{"compound": "Ce-substituted Hf0.5Zr0.5O2 with the tetragonal P42/nmc structure and an Ce cation fraction of 12.5%", "system": "stress-free, Hf14Zr14Ce4O64 SQS supercell, one configuration", "method": "r2SCAN+rVV10", "shortest pseudocubic lattice parameter [Å]": 5.109, "intermediate axis length of the pseudocubic unit cell [Å]": 5.113, "maximum pseudocubic lattice parameter [Å]": 5.220}
{"compound": "thermal ALD of NiAl on Al/Ni-terminated NiAl(110) from NiCp(NO), then AlH3(N(CH3)3)", "system": "doses: 10 Pa for 2 s then 100 Pa for 10 s, with 5 s purges", "method": "a mean-field microkinetic model on optB88-vdW//rev-vdW-DF2 (worse than guessing on published processes)", "remark": "this model missed its lab check; the model has no sink for the precursor's carbon, so any that stays limits growth; saturation is unsure, as dense layers rebuild the surface; the cycles deposit an excess of the co-reactant's metal, with solid AlN favoured; the co-reactant alone keeps depositing its own metal", "net number of Al atoms deposited per unit area per cycle at 100 °C [atoms/nm²]": 200000, "net number of Ni atoms deposited per unit area per cycle at 100 °C [atoms/nm²]": 0.00}
{"compound": "bare C54-phase TiSi2(001)", "system": "surface Ti atom (bonded to 7 Si, and to F of the adsorbate; level with the adsorbate-free surface's top heavy atom) beside intact adsorbed SiF4, θ = 0.64 nm⁻²", "method": "RPBE ΔSCF on r2SCAN+rVV10 geometries", "remark": "its lab check passed, but had no case like this; the thin slab distorts; the surface is metastable, as it has a lower form; its calibration, in a metal, may not carry over; a bond of the surface opens", "titanium 2p3/2 electron binding energy below the Fermi level after calibration against a single experimental peak [eV]": 454.11}
{"compound": "gas-phase reaction BMe3 + HF → BMe2F + CH4", "method": "ωB97M(2)//PBE0-D3(BJ)", "enthalpy of reaction at 298 K [kJ mol⁻¹]": -150.5}
{"compound": "L12 Al3Sc", "space_group": "Pm-3m", "method": "RPBE//rev-vdW-DF2", "formation enthalpy at 298 K including harmonic vibrational contributions [eV/atom]": -0.437}
{"compound": "gas-phase dissociative electron attachment e⁻ + BCl2(dmae) → BCl(dmae) + Cl⁻", "system": "dmae: 2-dimethylaminoethoxo", "method": "ωB97M-V//ωB97X-D3(BJ)", "remark": "not checked against measurements", "thermodynamic threshold energy at 0 K [eV]": 1.68}
{"compound": "NiAs-type IrSn", "space_group": "P63/mmc", "system": "averaged over orientations, single crystal with fully diffuse surfaces", "method": "r2SCAN + a Boltzmann size-effect model", "remark": "not checked against measurements; its bulk resistivity comes from a calculation that missed its lab check", "film resistivity ρ at t = 5 nm, T = 295 K [μΩ cm]": 21.9, "film resistivity ρ at t = 10 nm, T = 295 K [μΩ cm]": 16.4, "film resistivity ρ at t = 20 nm, T = 295 K [μΩ cm]": 13.4, "film resistivity ρ at t = 50 nm, T = 295 K [μΩ cm]": 11.6}
{"compound": "bare (0001) surface of β-Si3N4", "system": "reaction Hf(NEtMe)4 → Hf(NEtMe)3* + NEtMe* (dissociative adsorption), periodic surface cell, 1.50 nm²", "method": "HSE06-D3(BJ)//r2SCAN+rVV10", "remark": "not checked against measurements", "adsorption energy of the reactant before it reacts (negative values mean binding) [eV]": -6.52, "energy of reaction from isolated reactants to product, at the best site identified [eV]": -6.91}